DFT results

Rb₈O₃Cl₂ (space group C2/m) was studied in r2SCAN+rVV10 shifted to the HSE06 gap, where its refractive index at long wavelengths equals 1.65, its electronic permittivity equals 2.74, its refractive index at 589 nm equals 1.80, its birefringence at long wavelengths equals 0.025, its birefringence at 589 nm equals 0.075 and its onset of direct absorption at 1 per μm equals 2.21 eV. UOI (space group C2/m) was studied in r2SCAN+rVV10 shifted to the HSE06 gap, where its refractive index at long wavelengths equals 2.35, its electronic permittivity equals 5.51, its refractive index at 589 nm equals 2.89, its birefringence at long wavelengths equals 0.132, its birefringence at 589 nm equals 0.606 and its onset of direct absorption at 1 per μm equals 2.03 eV. Ac₂NiMnO₆ (space group C2/m) was studied in r2SCAN+U shifted to the HSE06 gap, where its refractive index at long wavelengths equals 2.36, its electronic permittivity equals 5.59, its refractive index at 589 nm equals 2.51, its birefringence at long wavelengths equals 0.009, its birefringence at 589 nm equals 0.012 and its onset of direct absorption at 1 per μm equals 3.32 eV. K3BiCl6 (space group P21/c) was studied in r2SCAN shifted to the HSE06 gap + spin-orbit coupling, where its refractive index at long wavelengths equals 1.78, its electronic permittivity equals 3.17, its refractive index at 589 nm equals 1.84, its birefringence at long wavelengths equals 0.007, its birefringence at 589 nm equals 0.007 and its Abbe number equals 18.